hexagonal BaGeSi₃O₉ (#188) | r2SCAN | mass per unit volume 4.03 g cm⁻³ | decomposition energy ΔE_d (compound minus competing phases) -17 meV atom⁻¹ | crystal binding energy relative to isolated atoms 6.12 eV/atom
cubic Li₃VSe₄ (#215) | r2SCAN+rVV10 | BTE-calculated LTC along the a axis at 300 K using r2SCAN 1.00 W m⁻¹ K⁻¹ | r2SCAN lattice thermal conductivity κ_L in the b direction at 300 K from the phonon Boltzmann equation 1.00 W m⁻¹ K⁻¹ | κ_ph ∥ c (300 K, BTE, r2SCAN) 1.00 W m⁻¹ K⁻¹ | cutoff MFP giving half of the total lattice thermal conductivity at 300 K by the BTE with the r2SCAN meta-GGA 12.8 nm | average lattice thermal conductivity κ_L at 300 K without isotope scattering (Boltzmann transport equation, r2SCAN) 1.01 W m⁻¹ K⁻¹ | four-phonon contribution to the total scattering rate of heat-carrying phonons at 300 K (BTE, r2SCAN) 48.0 %